Simulation summary

Formula & Symmetry & Case & Functional & Result \\
\hline
trigonal KAgBr$_{2}$ & P$\bar{3}$m1 & - & PW91 & hole eff. mass (directional harmonic avg.) 1.157 m₀ \\
(110) orthorhombic SnSSe surface & Imma & 5.3 Å film & GGA-PBEsol & IP 5.68 eV \\